Calculated properties

## 4H-silicon carbide, substitutional Fe impurity at the C site (Fe_C), 2a site, CN = 4 (Si), d_avg = 1.89 Å
DD-RSH-CAM results
remark: less sure for a partly filled d or f shell; this method missed its lab check
(+3/+2) defect level above the top of the valence band: 0.97 eV
(+3/+2) defect level below the bottom of the conduction band: 2.36 eV
(+2/+1) defect level above the top of the valence band: 1.58 eV
(+2/+1) defect level below the bottom of the conduction band: 1.76 eV
(+1/0) defect level above the top of the valence band: 2.57 eV
(+1/0) defect level below the bottom of the conduction band: 0.77 eV

## C on S's site beside a vacancy of S in the same plane in free-standing monolayer 2H-WS2
dielectric-dependent range-separated hybrid r2SCAN results
remark: such values missed their lab check
(-1/-2) defect level above the top of the valence band: 2.82 eV
(-1/-2) defect level below the bottom of the conduction band: 0.11 eV
position of the -1/-2 defect transition level relative to E_vac: -3.61 eV

## diamond cubic silicon, substitutional Ba (Ba_Si)
DD-RSH-CAM results
remark: not converged with the cell's size; a charge may not be stable
(-1/-2) defect level above the top of the valence band: 1.08 eV
(-1/-2) defect level below the bottom of the conduction band: 0.01 eV

## monoclinic hafnium oxide, interstitial C atom (C_i), overall spin moment 0 μB when the defect charge is 0, 1 μB when it is -1, metastable arrangement when it is -1
hybrid DFT (HSE06) results
remark: one charge is never the lowest (negative U)
(0/-1) defect level above the top of the valence band: 4.43 eV
(0/-1) defect level below the bottom of the conduction band: 1.29 eV

## HZO (P-1), substitutional H impurity at the O site (H_O), ordered alloy, Wyckoff position 2i with 1 Hf, 2 Zr and 1 O neighbors at an average distance of 2.20 Å
hybrid DFT (HSE06) results
remark: the carriers may be the host's own; a charge may not be stable; the host's gap may be too narrow; this method missed its lab check
(+1/0) defect level above the top of the valence band: 5.12 eV
(+1/0) defect level below the bottom of the conduction band: 0.33 eV
(0/-1) defect level above the top of the valence band: 5.21 eV
(0/-1) defect level below the bottom of the conduction band: 0.24 eV

## ZrO2 (P42/nmc), Nb on Zr's site
DD-RSH-CAM results
remark: less sure for a partly filled d or f shell; this method missed its lab check
(+1/0) defect level above the top of the valence band: 4.65 eV
(+1/0) defect level below the bottom of the conduction band: 2.01 eV
(0/-1) defect level above the top of the valence band: 5.11 eV
(0/-1) defect level below the bottom of the conduction band: 1.55 eV

## oxygen atom replacing sulfur in a free-standing 1T-HfS2 monolayer
r2SCAN+rVV10 results
remark: the carrier is lower when delocalised; such values missed their lab check
(+2/0) defect level above the top of the valence band: -0.80 eV
(+2/0) defect level below the bottom of the conduction band: 2.42 eV
position of the +2/0 defect transition level relative to E_vac: -7.50 eV

## C (Fd-3m), N on C's site next to a vacancy of C, in its lowest form at each charge
HSEsol results
(0/-1) defect level above the top of the valence band: 2.56 eV
pressure coefficient of the (0/-1) transition level relative to the valence band maximum: 0 meV/GPa
d[E_C − ε(0/-1)]/dP: 6 meV/GPa

## indium gallium zinc oxide (R3m), substitutional La impurity at the Ga site (La_Ga)
DD-RSH-CAM results
remark: less sure for a partly filled d or f shell; the host's gap may be too wide
(+1/0) defect level above the top of the valence band: 1.61 eV
(+1/0) defect level below the bottom of the conduction band: 2.86 eV

## beta-Ga2O3 (C2/m), Cl on O's site next to Li on Ga's site, in its lowest form at each charge
hybrid DFT (HSE06) results
remark: not checked against measurements
(+1/0) defect level above the top of the valence band: 1.04 eV
pressure coefficient of the (+1/0) transition level relative to the valence band maximum: -11 meV/GPa
d[E_C − ε(+1/0)]/dP: 57 meV/GPa

## h-boron nitride (P6_3/mmc), substitutional Ir impurity at the B site (Ir_B)
DD-RSH-CAM results
remark: spin-orbit coupling matters here, and is left out; less sure for a partly filled d or f shell
(+2/+1) defect level above the top of the valence band: 0.68 eV
(+2/+1) defect level below the bottom of the conduction band: 6.05 eV
(+1/0) defect level above the top of the valence band: 2.22 eV
(+1/0) defect level below the bottom of the conduction band: 4.51 eV
(0/-1) defect level above the top of the valence band: 4.51 eV
(0/-1) defect level below the bottom of the conduction band: 2.22 eV

## an adatom of Mo on free-standing monolayer MoS2 (2H) under 2% biaxial tension
hybrid DFT (HSE06) results
remark: the same atoms are lower as another defect; such values missed their lab check
(+1/0) defect level above the top of the valence band: 1.24 eV
(+1/0) defect level below the bottom of the conduction band: 0.52 eV
position of the +1/0 defect transition level relative to E_vac: -5.04 eV
(0/-1) defect level above the top of the valence band: 1.87 eV
(0/-1) defect level below the bottom of the conduction band: -0.12 eV
position of the 0/-1 defect transition level relative to E_vac: -4.40 eV